silver subfluoride (Ag2F) by r2SCAN (remark: metallic, and in good metals electrons carry most of the heat) → electronic thermal conductivity by Wiedemann Franz at 300 K 48 W/(m K), bulk over shear modulus 4.39, longitudinal sound speed 3.78 km/s, transverse sound speed 1.58 km/s, mean sound speed 1.79 km/s, Debye temperature 217 K, minimum lattice thermal conductivity 0.64 W/(m K)
Ni4InSb12 in Im-3, cubic by r2SCAN → unscreened plasma energy of free electrons 3.91 eV, lowest plasmon 15.47 eV, sunlight absorbed by an opaque piece 36 %, daylight through a 10 nm film 14 %, mean interband ε2 from 800 to 2500 nm 44